r2SCAN gives W self-diffusion along the coherent interface of W(001) with TiN(001) (matched at 1:1 surface cells, rotated by 0°, TiN strained by 5.9% and 5.9%) (remark: this method missed its lab check; an idealized interface) a migration barrier of the W vacancy (along [010]) of 2.58 eV, a migration barrier of the W vacancy (along [-100]) of 2.58 eV, a migration barrier of the W self-interstitial (along [010]) of 1.36 eV and a migration barrier of the W self-interstitial (along [-100]) of 1.36 eV.
RPBE predicts that W self-diffusion along the Σ11 (332)[1-10] symmetric tilt grain boundary in bcc W (remark: the same calculation in r2SCAN missed its lab check) has a migration barrier of the W vacancy (along [1-10]) of 1.31 eV, a migration barrier of the W vacancy (along [11-3]) of 1.19 eV, a migration barrier of the W self-interstitial (along [1-10]) of 0.95 eV and a migration barrier of the W self-interstitial (along [11-3]) of 0.62 eV.